Relaxed structures from a DFT study of Ti on Al's site at the threading mixed (a+c) dislocation in AlN (P63mc)

They can include metastable forms and reference structures, such as a clean host or a free molecule. Learned potentials proposed many of the starting structures, and made any amorphous part.

The defect in the dipole's cell (Al335N336Ti, charge +1), relaxed in r2SCAN:
672
Lattice="18.421 -18.8895 1.8583 18.7425 18.8895 -2.6399 0 0 9.9566" pbc="T T T"
N 22.889 11.659 -1.554
N 16.703 11.746 -1.48
Al 27.489 7.245 -1.397
N 19.825 11.701 -1.436
N 15.287 14.51 -1.38
Al 25.936 9.86 -1.27
N 18.454 14.423 -1.262
N 21.545 14.379 -1.292
Al 24.433 7.215 -1.077
Al 13.5 9.941 -1.148
Al 26.068 4.588 -1.035
Al 15.113 7.203 -0.999
Al 22.872 9.877 -1.005
Al 24.456 12.524 -1.027
N 20.372 17.099 -0.989
N 17.286 17.156 -0.985
Al 18.26 7.215 -0.886
Al 21.366 7.205 -0.911
Al 16.654 9.921 -0.946
Al 19.784 9.898 -0.898
Al 15.136 12.656 -0.943
Al 27.885 2.032 -0.772
Al 16.837 4.515 -0.797
Al 19.959 4.52 -0.767
Al 23.036 4.524 -0.837
Al 18.295 12.602 -0.806
Al 21.4 12.572 -0.832
Al 34.484 0.975 -0.657
Al 31.412 1.2 -0.707
Al 24.844 1.853 -0.666
Al 18.683 1.819 -0.575
Al 21.769 1.82 -0.596
Al 16.943 15.332 -0.617
Al 20.057 15.284 -0.59
Al 29.57 -0.515 -0.533
Al 23.588 -0.88 -0.371
Al 26.657 -0.807 -0.377
N 31.889 4.7 -0.266
Al 18.891 18.007 -0.288
Al 25.459 -3.57 -0.095
Al 9.436 0.452 -0.076
Al 33.436 3.712 -0.092
N 30.394 -4.281 -0.006
Al 6.544 0.776 0.048
N 7.093 4.414 -0.016
Al 28.648 -3.477 0.129
Al 3.485 0.865 0.053
Al 27.192 -6.252 0.198
Al 13.18 -3.681 0.234
N 8.838 7.101 0.307
Al 5.428 3.536 0.384
N 29.018 4.611 0.355
N 10.376 4.269 0.481
N 27.455 7.24 0.483
N 10.411 9.919 0.466
Al 30.36 -6.134 0.557
N 8.714 -4.665 0.628
Al 8.619 3.432 0.6
N 25.901 9.878 0.615
Al 11.768 -6.368 0.709
Ti 30.553 3.577 0.688
Al 7.197 6.206 0.702
N 11.968 7.116 0.657
N 7.17 -7.275 0.788
N 26.066 4.558 0.848
N 24.421 7.21 0.81
N 13.523 9.946 0.769
N 32.623 -1.583 0.887
Al 29.038 6.4 0.903
N 15.129 7.193 0.914
N 22.851 9.889 0.887
N 24.409 12.559 0.861
Al 10.257 -9.014 0.979
Al 10.27 -3.873 0.995
N 13.681 4.41 0.966
Al 10.365 6.122 1.046
N 18.271 7.209 1.017
N 21.369 7.202 0.984
Al 27.476 9.009 1.043
N 16.663 9.927 0.961
N 19.778 9.906 1.002
N 15.153 12.675 0.967
Al 32.212 -3.42 1.083
N 27.958 1.958 1.123
N 16.859 4.495 1.111
N 19.98 4.506 1.133
N 23.051 4.509 1.056
N 18.281 12.623 1.097
N 21.368 12.598 1.064
Al 8.742 -6.412 1.2
N 5.812 -4.575 1.158
N 34.469 1.031 1.25
N 31.352 1.431 1.207
N 24.881 1.827 1.236
Al 11.941 8.97 1.201
N 29.559 -0.592 1.345
N 12.502 1.609 1.329
N 15.61 1.761 1.316
N 18.709 1.801 1.328
N 21.799 1.803 1.306
Al 25.986 6.352 1.318
N 20.006 15.32 1.311
N 16.9 15.36 1.287
Al 27.612 3.744 1.424
Al 13.559 6.256 1.42
Al 24.408 8.989 1.371
Al 13.52 11.779 1.364
N 7.786 -1.969 1.492
N 20.533 -0.907 1.539
N 23.616 -0.898 1.529
N 26.678 -0.835 1.521
Al 12.164 3.437 1.542
Al 22.929 6.31 1.547
Al 15.078 9.021 1.46
Al 22.906 11.655 1.534
N 4.713 -1.836 1.595
N 11.316 -1.335 1.629
N 14.354 -0.997 1.635
N 17.445 -0.919 1.572
Al 34.254 -0.808 1.593
Al 16.716 6.314 1.598
Al 19.84 6.313 1.635
Al 18.221 9.014 1.579
Al 21.331 8.992 1.551
Al 16.691 11.726 1.589
Al 19.824 11.689 1.643
N 18.84 18.05 1.61
N 22.319 -14.388 1.708
N 19.203 -14.338 1.722
Al 7.376 -3.749 1.721
N 22.355 -3.617 1.744
Al 31.322 -0.539 1.747
Al 15.325 3.581 1.719
Al 24.613 3.637 1.65
Al 15.259 14.455 1.682
N 19.253 -3.613 1.76
N 25.488 -3.592 1.813
N 9.41 0.484 1.787
Al 18.454 3.614 1.778
Al 21.551 3.613 1.758
N 33.387 3.778 1.778
Al 18.434 14.392 1.812
Al 21.533 14.357 1.791
Al 18.829 -17.983 1.934
N 16.154 -14.266 1.879
N 20.933 -11.685 1.873
N 24.081 -11.736 1.933
N 22.554 -9.019 1.94
N 20.947 -6.315 1.882
N 24.073 -6.32 1.925
N 16.18 -3.634 1.867
N 6.551 0.816 1.938
Al 23.374 0.918 1.948
Al 26.459 0.991 1.894
Al 29.494 1.215 1.915
N 17.838 -11.641 1.973
N 19.435 -8.989 1.962
N 17.849 -6.305 1.965
Al 4.383 -3.645 1.97
N 28.665 -3.49 2.027
Al 14.13 0.833 2.01
N 3.5 0.895 1.952
Al 17.201 0.898 1.994
Al 20.286 0.907 1.98
Al 33.031 1.998 2.029
N 16.349 -8.974 2.133
N 25.698 -9.028 2.064
N 27.221 -6.266 2.108
N 13.154 -3.759 2.101
Al 17.273 17.116 2.091
Al 20.351 17.07 2.087
Al 20.73 -15.298 2.208
N 14.772 -11.598 2.249
N 14.782 -6.339 2.187
Al 19.023 -1.801 2.214
Al 22.107 -1.8 2.193
Al 25.196 -1.766 2.208
Al 28.278 -1.666 2.216
Al 11.171 0.521 2.174
Al 17.667 -15.259 2.287
Al 15.951 -1.823 2.285
Al 9.48 -1.484 2.328
Al 6.334 -1.019 2.272
Al 3.23 -0.927 2.324
N 5.448 3.571 2.292
Al 19.377 -12.579 2.449
Al 22.476 -12.617 2.424
Al 20.822 -4.506 2.384
Al 23.941 -4.499 2.411
Al 12.899 -1.968 2.394
N 30.417 3.846 2.444
Al 20.988 -9.901 2.514
N 13.27 -8.971 2.453
Al 19.411 -7.196 2.529
Al 22.512 -7.211 2.501
N 30.409 -6.134 2.479
Al 17.747 -4.502 2.457
N 8.631 3.435 2.49
Al 16.323 -12.526 2.64
Al 17.907 -9.873 2.62
Al 24.108 -9.931 2.56
Al 25.65 -7.2 2.61
N 11.717 -6.343 2.588
Al 27.114 -4.426 2.564
Al 8.186 1.592 2.645
Al 5.103 1.741 2.65
N 7.225 6.225 2.612
N 11.73 -11.597 2.678
Al 16.351 -7.195 2.695
Al 14.722 -4.548 2.655
Al 2.019 1.8 2.65
Al 27.25 -9.948 2.757
N 10.143 -3.663 2.767
Al 32.01 4.671 2.785
N 28.971 6.366 2.78
Al 14.848 -9.843 2.882
N 10.208 -8.996 2.86
Al 28.802 -7.124 2.872
N 27.428 8.983 2.928
Al 13.299 -7.202 3.012
N 32.163 -3.426 2.965
Al 7.098 4.374 3.046
N 10.421 6.125 2.968
Al 13.304 -12.462 3.054
N 8.687 -6.363 3.079
Al 11.703 -4.552 3.101
Al 30.432 -4.308 3.079
N 11.975 8.961 3.118
N 25.938 6.314 3.204
Al 11.792 -9.845 3.271
N 27.544 3.682 3.28
N 13.587 6.242 3.331
N 24.373 8.969 3.26
N 13.545 11.791 3.281
Al 10.263 -7.243 3.45
N 12.145 3.448 3.434
N 22.894 6.282 3.442
Al 8.81 7.087 3.368
N 15.095 9.02 3.371
N 21.313 8.985 3.447
N 22.889 11.659 3.424
N 34.21 -0.766 3.483
N 24.562 3.594 3.542
Al 29.08 4.659 3.501
N 16.713 6.301 3.503
N 19.819 6.295 3.535
N 18.22 9.013 3.483
Al 10.383 9.91 3.528
N 16.703 11.746 3.498
N 19.825 11.701 3.542
N 7.276 -3.666 3.587
N 31.288 -0.526 3.612
N 15.304 3.561 3.626
Al 10.424 4.297 3.568
Al 27.488 7.247 3.579
N 15.288 14.509 3.598
Al 8.831 -4.623 3.745
N 18.423 3.588 3.682
N 21.509 3.581 3.657
Al 11.95 7.124 3.717
Al 25.936 9.861 3.708
N 18.453 14.423 3.717
N 21.545 14.379 3.686
N 18.835 -17.949 3.835
N 23.334 0.881 3.849
N 26.437 0.958 3.793
N 29.534 1.333 3.787
Al 13.5 9.94 3.831
Al 7.218 -7.257 3.884
N 4.315 -3.601 3.862
N 14.103 0.799 3.906
N 17.167 0.864 3.893
N 20.246 0.873 3.881
N 33.005 2.046 3.902
Al 26.066 4.588 3.948
Al 24.434 7.214 3.901
Al 32.626 -1.664 3.963
N 11.152 0.553 4.049
Al 13.658 4.452 4.027
Al 15.113 7.203 3.979
Al 16.654 9.921 4.032
Al 22.872 9.876 3.974
Al 24.456 12.524 3.951
Al 15.136 12.655 4.035
N 20.372 17.1 3.99
N 17.284 17.157 3.995
N 20.741 -15.271 4.11
N 18.984 -1.834 4.113
N 22.073 -1.833 4.094
N 25.169 -1.8 4.109
N 28.254 -1.687 4.105
Al 23.037 4.523 4.142
Al 18.26 7.215 4.092
Al 21.367 7.205 4.067
Al 19.784 9.898 4.08
Al 21.4 12.572 4.146
N 17.661 -15.229 4.182
N 15.91 -1.862 4.181
N 9.423 -1.382 4.231
N 6.274 -0.966 4.174
N 3.173 -0.881 4.224
Al 27.891 2.038 4.225
Al 16.837 4.515 4.182
Al 19.96 4.52 4.211
Al 18.295 12.602 4.173
N 19.373 -12.561 4.346
N 22.486 -12.595 4.327
Al 5.826 -4.597 4.255
N 20.794 -4.527 4.284
N 23.929 -4.519 4.319
N 12.88 -2.022 4.273
Al 34.479 0.978 4.323
Al 31.4 1.235 4.31
Al 24.845 1.854 4.317
N 20.982 -9.893 4.414
N 19.386 -7.205 4.425
N 22.505 -7.217 4.405
N 17.705 -4.531 4.351
Al 12.503 1.674 4.399
Al 15.592 1.792 4.39
Al 18.683 1.819 4.404
Al 21.77 1.82 4.383
Al 16.942 15.333 4.361
Al 20.057 15.284 4.389
N 16.304 -12.51 4.528
N 17.884 -9.868 4.513
N 24.119 -9.924 4.468
N 25.663 -7.208 4.523
N 14.661 -4.584 4.539
N 27.12 -4.448 4.48
Al 29.569 -0.497 4.466
N 8.134 1.654 4.536
N 1.97 1.842 4.55
N 5.059 1.788 4.549
Al 17.359 -17.04 4.564
N 16.308 -7.208 4.584
Al 7.734 -2.043 4.59
Al 17.427 -0.894 4.65
Al 20.509 -0.89 4.617
Al 23.589 -0.88 4.608
Al 26.657 -0.805 4.604
N 27.278 -9.955 4.674
Al 4.684 -1.869 4.672
Al 11.288 -1.213 4.724
Al 14.341 -0.953 4.711
N 31.857 4.667 4.656
Al 18.89 18.009 4.69
Al 19.245 -14.372 4.804
Al 22.343 -14.417 4.782
N 14.81 -9.846 4.768
N 28.836 -7.136 4.791
Al 19.238 -3.595 4.839
Al 22.331 -3.601 4.818
N 13.27 -12.458 4.927
N 13.242 -7.229 4.896
Al 25.46 -3.568 4.884
Al 9.436 0.452 4.902
Al 33.409 3.704 4.877
Al 16.223 -14.305 4.976
Al 20.95 -11.698 4.951
Al 24.077 -11.749 5.002
Al 19.448 -8.986 5.043
Al 22.549 -9.016 5.014
Al 17.856 -6.29 5.049
Al 20.938 -6.303 4.96
Al 24.053 -6.307 4.998
N 11.619 -4.63 4.97
N 30.394 -4.284 4.972
Al 16.178 -3.606 4.952
Al 6.544 0.776 5.026
Al 3.484 0.865 5.031
N 7.093 4.414 4.962
Al 17.878 -11.654 5.058
Al 25.679 -9.029 5.132
Al 28.65 -3.476 5.109
N 11.744 -9.868 5.152
Al 16.381 -8.966 5.223
Al 27.193 -6.251 5.177
Al 13.18 -3.68 5.212
Al 14.846 -11.603 5.349
N 10.205 -7.275 5.33
Al 14.804 -6.315 5.281
N 8.838 7.101 5.285
Al 5.427 3.536 5.362
N 29.004 4.637 5.351
N 10.411 9.919 5.445
Al 13.317 -8.973 5.546
Al 30.36 -6.135 5.535
N 10.375 4.269 5.46
N 27.448 7.248 5.459
N 8.714 -4.664 5.606
Al 8.619 3.432 5.578
N 11.968 7.117 5.636
N 25.899 9.881 5.593
Al 11.768 -6.367 5.687
Al 7.197 6.207 5.681
N 13.522 9.946 5.747
Al 11.797 -11.603 5.778
N 7.17 -7.275 5.766
Al 30.578 3.864 5.755
N 26.06 4.561 5.827
N 24.419 7.212 5.788
N 24.408 12.56 5.839
N 32.617 -1.587 5.869
N 13.681 4.41 5.944
Al 29.026 6.412 5.887
N 15.129 7.193 5.892
N 16.664 9.926 5.939
N 22.85 9.889 5.866
N 15.154 12.673 5.945
Al 10.257 -9.011 5.958
Al 10.269 -3.871 5.974
N 23.05 4.508 6.035
Al 10.365 6.122 6.024
N 18.271 7.209 5.996
N 21.368 7.202 5.963
Al 27.473 9.013 6.023
N 19.778 9.906 5.98
N 21.368 12.598 6.042
N 5.812 -4.575 6.136
Al 32.214 -3.42 6.063
N 27.943 1.958 6.108
N 16.859 4.494 6.09
N 19.979 4.506 6.112
N 18.282 12.622 6.075
Al 8.741 -6.41 6.178
N 34.477 1.038 6.229
N 31.404 1.399 6.203
N 24.877 1.826 6.216
Al 11.94 8.971 6.18
N 29.546 -0.53 6.335
N 12.502 1.609 6.307
N 15.61 1.761 6.294
N 18.708 1.8 6.306
N 21.798 1.802 6.284
Al 25.984 6.353 6.297
Al 24.407 8.989 6.349
Al 13.52 11.779 6.342
N 20.006 15.32 6.289
N 16.901 15.359 6.266
Al 27.62 3.749 6.389
Al 13.559 6.256 6.398
Al 15.078 9.021 6.439
N 17.309 -16.997 6.46
N 7.786 -1.968 6.47
N 20.532 -0.908 6.518
N 23.613 -0.899 6.507
N 26.669 -0.836 6.497
Al 12.164 3.437 6.52
Al 22.928 6.309 6.526
Al 21.33 8.992 6.529
Al 22.905 11.655 6.513
N 4.713 -1.836 6.573
N 11.316 -1.335 6.608
N 14.354 -0.997 6.614
N 17.445 -0.919 6.551
Al 34.25 -0.802 6.568
Al 24.614 3.636 6.629
Al 16.716 6.314 6.576
Al 19.84 6.313 6.614
Al 18.221 9.013 6.558
Al 16.691 11.725 6.567
Al 19.824 11.688 6.621
N 18.84 18.05 6.588
N 22.317 -14.389 6.686
N 19.198 -14.34 6.701
Al 7.375 -3.749 6.7
N 19.252 -3.614 6.739
N 22.354 -3.618 6.722
Al 31.311 -0.524 6.718
Al 15.325 3.581 6.697
Al 21.55 3.612 6.736
Al 15.261 14.45 6.66
N 16.179 -3.634 6.845
N 25.487 -3.592 6.792
N 9.41 0.484 6.765
Al 18.453 3.613 6.757
N 33.379 3.792 6.752
Al 18.434 14.392 6.79
Al 21.533 14.357 6.769
Al 18.827 -17.982 6.912
N 16.143 -14.271 6.86
N 20.932 -11.686 6.851
N 24.081 -11.736 6.911
N 17.836 -11.643 6.95
N 19.434 -8.99 6.94
N 22.554 -9.019 6.918
N 17.849 -6.306 6.943
N 20.946 -6.316 6.861
N 24.072 -6.32 6.904
Al 4.383 -3.645 6.949
N 6.552 0.816 6.916
N 3.5 0.895 6.93
Al 23.374 0.917 6.926
Al 26.469 0.993 6.866
Al 29.564 1.361 6.896
N 25.699 -9.027 7.042
N 28.669 -3.475 7.003
Al 14.129 0.833 6.989
Al 17.201 0.897 6.972
Al 20.286 0.906 6.959
Al 33.032 2.01 7.005
N 16.347 -8.977 7.112
N 27.222 -6.261 7.087
N 13.154 -3.759 7.08
Al 17.274 17.115 7.067
Al 20.351 17.07 7.065
Al 20.728 -15.298 7.186
N 14.773 -11.606 7.233
N 14.782 -6.34 7.165
Al 19.023 -1.802 7.192
Al 22.106 -1.801 7.171
Al 25.195 -1.766 7.187
Al 28.281 -1.64 7.182
Al 6.333 -1.019 7.25
Al 11.171 0.521 7.152
Al 17.66 -15.26 7.268
Al 15.95 -1.824 7.263
Al 9.479 -1.482 7.306
Al 3.23 -0.926 7.302
N 5.448 3.571 7.27
Al 19.376 -12.58 7.428
Al 22.475 -12.618 7.402
N 13.271 -8.972 7.43
Al 17.746 -4.503 7.436
Al 20.821 -4.506 7.362
Al 23.941 -4.499 7.389
Al 12.899 -1.968 7.372
Al 20.987 -9.901 7.493
Al 24.109 -9.931 7.539
Al 19.411 -7.197 7.507
Al 22.512 -7.211 7.48
N 30.409 -6.132 7.458
Al 27.118 -4.418 7.54
N 8.631 3.435 7.468
N 30.445 3.715 7.532
Al 16.324 -12.532 7.622
Al 17.906 -9.875 7.599
Al 25.651 -7.198 7.588
N 11.717 -6.343 7.566
Al 14.722 -4.548 7.633
Al 8.186 1.592 7.623
Al 5.103 1.741 7.628
Al 2.02 1.8 7.629
N 7.225 6.226 7.59
N 11.73 -11.597 7.656
Al 27.25 -9.948 7.735
Al 16.35 -7.197 7.674
N 10.143 -3.664 7.746
N 10.209 -8.996 7.839
Al 31.983 4.632 7.814
N 28.967 6.369 7.768
Al 14.846 -9.847 7.863
Al 28.802 -7.122 7.851
N 32.168 -3.432 7.945
N 10.421 6.125 7.947
N 27.427 8.982 7.907
Al 13.301 -12.483 8.017
Al 13.3 -7.203 7.99
Al 7.098 4.374 8.025
N 8.687 -6.363 8.057
Al 11.703 -4.552 8.08
Al 30.433 -4.304 8.057
N 11.975 8.961 8.097
Al 11.794 -9.846 8.25
N 25.936 6.316 8.183
N 24.372 8.97 8.238
N 27.541 3.684 8.258
N 13.586 6.243 8.309
Al 8.81 7.087 8.346
N 15.095 9.02 8.349
N 13.545 11.792 8.259
Al 10.263 -7.243 8.428
N 12.145 3.448 8.412
Al 29.107 4.634 8.426
N 22.893 6.283 8.421
N 21.313 8.985 8.426
N 34.21 -0.766 8.46
N 24.561 3.595 8.522
Al 10.424 4.297 8.546
N 16.713 6.301 8.482
N 19.818 6.295 8.514
N 18.219 9.013 8.461
Al 10.383 9.91 8.507
N 7.276 -3.666 8.566
N 31.288 -0.55 8.588
N 15.304 3.561 8.604
N 21.509 3.581 8.635
Al 8.831 -4.623 8.723
N 18.423 3.588 8.66
Al 11.95 7.124 8.696
N 18.838 -17.948 8.813
N 4.315 -3.6 8.84
N 23.332 0.88 8.828
N 26.434 0.954 8.772
N 29.54 1.325 8.796
Al 7.217 -7.255 8.863
Al 32.633 -1.677 8.932
N 14.103 0.799 8.884
N 17.167 0.864 8.872
N 20.246 0.873 8.86
N 33.012 2.05 8.891
N 11.152 0.552 9.028
Al 13.658 4.452 9.005
N 20.741 -15.271 9.088
N 18.984 -1.835 9.091
N 22.072 -1.833 9.072
N 25.168 -1.801 9.09
N 28.246 -1.692 9.076
N 17.66 -15.227 9.162
Al 5.826 -4.596 9.233
N 15.91 -1.862 9.159
N 9.423 -1.382 9.209
N 6.274 -0.966 9.152
N 3.173 -0.881 9.203
N 19.372 -12.56 9.324
N 22.486 -12.595 9.305
N 17.705 -4.532 9.329
N 20.794 -4.528 9.263
N 23.928 -4.519 9.297
N 12.88 -2.023 9.251
N 20.981 -9.893 9.392
N 24.119 -9.924 9.446
N 19.386 -7.206 9.403
N 22.504 -7.218 9.384
Al 12.503 1.674 9.377
Al 15.592 1.792 9.368
Al 17.361 -17.039 9.542
N 16.304 -12.509 9.507
N 17.883 -9.869 9.491
N 25.663 -7.208 9.501
N 14.661 -4.585 9.517
N 27.12 -4.449 9.457
N 8.134 1.655 9.514
N 1.971 1.842 9.528
N 5.059 1.788 9.527
N 16.307 -7.211 9.563
Al 7.734 -2.043 9.569
Al 17.427 -0.894 9.628
Al 20.508 -0.89 9.595
N 27.278 -9.955 9.652
N 14.806 -9.854 9.747
Al 4.684 -1.869 9.65
Al 11.288 -1.213 9.702
Al 14.34 -0.953 9.689
Al 19.244 -14.371 9.782
Al 22.343 -14.417 9.76
N 28.836 -7.135 9.769
Al 19.237 -3.596 9.817
Al 22.331 -3.601 9.796
Al 16.215 -14.305 9.948
N 13.256 -12.494 9.898
Al 20.95 -11.698 9.929
N 13.242 -7.232 9.875
Al 20.938 -6.303 9.938
N 11.62 -4.632 9.949
Al 16.178 -3.606 9.93
Al 17.876 -11.654 10.038
Al 24.077 -11.749 9.98
Al 19.447 -8.986 10.021
Al 22.549 -9.017 9.992
Al 17.855 -6.291 10.027
Al 24.053 -6.308 9.976
N 11.745 -9.874 10.131
Al 25.679 -9.029 10.11
Al 16.377 -8.97 10.201
Al 14.832 -11.618 10.321
N 10.205 -7.277 10.308
Al 14.804 -6.316 10.26
Al 13.316 -8.976 10.526
Al 11.797 -11.612 10.757
N 17.312 -16.997 11.441
